compound	space group	system	experimental value	method	remark	E_surf [J/m2]
orthorhombic platinum monosilicide	Pnma	(100) surface plane, 8.4 Å thin film	-	PBE	doubtful: it includes the strain energy of another functional's geometry	1.53
D022 zirconium trialuminide	-	(100) surface plane, 5.9 Å thin film	-	LDA	-	2.01
Hg5SSe2Te2	R3m	(11-20) surface, 6.8 Å film	-	PBE	-	0.12
MoCo2B4	Immm	(001) surface plane, 6.2 Å thin film	-	PBEsol	-	2.72
indium metal	Im-3m	(001) surface plane, 11.4 Å thin film	In (phase not stated): mean surface energy = 0.674 J/m² (high temperature, printed temperature unit doubtful)	r2SCAN	doubtful: it includes the strain energy of another functional's geometry	0.43
GaAlN2	R3m	(11-20) surface, 6.3 Å film	-	CHGNet 0.3.0 (machine-learned potential)	-	1.33
ScAlN2	R3m	(11-20) surface, 6.5 Å film	-	vdW-DF-cx	doubtful: it includes the strain energy of another functional's geometry	1.86
rocksalt lithium chloride	-	(110) surface plane, 10.7 Å thin film	-	PBE+D3	doubtful: it includes the strain energy of another functional's geometry	0.55
WMo2	P-3m1	(0001) surface plane, 10.9 Å thin film	-	r2SCAN	-	3.25
ZrGa2-type TiAl2	-	(010) surface plane, 12.2 Å thin film	-	PET-OMAD-S (machine-learned potential)	-	1.69
Si2CGe	R3m	(11-20) surface plane, 5.1 Å thin film	-	r2SCAN	doubtful: it includes the strain energy of another functional's geometry	0.87
yttrium monoaluminate	R-3c	(11-20) surface plane, 7.9 Å thin film	-	PBE	doubtful: it includes the strain energy of another functional's geometry	1.25
copper monoxide	P42/mmc	(101) surface plane, 5.1 Å thin film	-	revPBE+D3(BJ)	doubtful: it includes the strain energy of another functional's geometry	1.09
CsZrBr3	P63/mmc	(10-10) surface plane, 6.9 Å thin film	-	PBEsol	-	0.10
HfNi2Si2	I4/mmm	(100) surface plane, 3.7 Å thin film	-	r2SCAN	doubtful: it includes the strain energy of another functional's geometry	2.22
RuPdGeSi	P21	(100) surface plane, 4.8 Å thin film	-	PBEsol	doubtful: the cells may differ in a second way, such as a distortion that only some of them made, so their differences needn't come from the stated change	1.47
ZrTi5N6	C2/m	(010) surface plane, 4.6 Å thin film	-	r²SCAN+rVV10	doubtful: it includes the strain energy of another functional's geometry	3.41
Ga2Al3P4As	Cm	(010) surface, 5.8 Å film	-	PBEsol	-	0.96
MnCoAl2	P4/mmm	(110) surface plane, 4.0 Å thin film	-	PBEsol	-	2.28
wurtzite cadmium monosulfide	P63mc	(10-10) surface plane, 10.7 Å thin film	-	revPBE+D3(BJ)	doubtful: it includes the strain energy of another functional's geometry	0.61
tungsten diphosphide	C2/m	(100) surface plane, 3.7 Å thin film	-	PBEsol	-	1.75
ditantalum pentoxide	Cmmm	(010) surface plane, 6.6 Å thin film	-	PBEsol	doubtful: it includes the strain energy of another functional's geometry	0.82
perovskite barium zirconium trisulfide	Pnma	(100) surface plane, 7.1 Å thin film	-	PBEsol	-	0.55
ordered RuGe0.5Si0.5	P21	(001) surface plane, 9.6 Å thin film	-	PET-OMAD-S (machine-learned potential)	-	2.42